First-principles data

| Formula | Space group | System | Theory | Result |
|---|---|---|---|---|
| In2PSb | P-4m2 | +3.6% shear strain between [100] and [001] | DFT (LDA) | strain energy per atom 3.888 meV atom⁻¹; shear component of the stress tensor 1.195 GPa |
| Pt3Ni2Ge2Si3 | Cmmm | at 16 GPa | DFT (LDA) | DOS near E_F (about ±0.2 eV) 0.426 states/eV per atom |
| AlBSb2 | - | 2D slab | DFT (LDA) | ionization energy 5.0 eV |
| MgSnO3 | Pm-3m | - | DFT (LDA) | bulk elastic modulus 179 GPa |